HfZr2TiS8 [P2], two-dimensional crystal, 2 layers thick by HSE06+D3 => cleavage energy Ecl 0.26 J/m²
MgTe [R-3m], sheet, 1 layer by rVV10 => cleavage energy Ecl 0.26 J/m²
Li2HfCl6 [R-3], sheet, 1 layer by HSE06+D3 => cleavage energy Ecl 0.15 J/m²
As2OS2 [P1], two-dimensional crystal, 1 layer thick by SevenNet-0+D3(BJ) (machine-learned potential) => cleavage energy Ecl 0.35 J/m²